- β-Si₃N₄ (space group P6₃/m), oxygen–vacancy defect pair (O_N–V_N): PBE0 binding energy (positive if they attract) (O_N(+1) + v_N(+1) → O_N–v_N(+2)) -0.30 eV, binding energy (positive if they attract) (O_N(+1) + v_N(-1) → O_N–v_N(0)) 1.55 eV